DFT results

Q: What does B3LYP-D4/C-PCM give for aqueous YF2(H2O)-OY(OH)2(H2O) (before any attack on the bond shown by the dash)?
A: The Y(central)–O(leaving) bond length is 2.232 angstrom.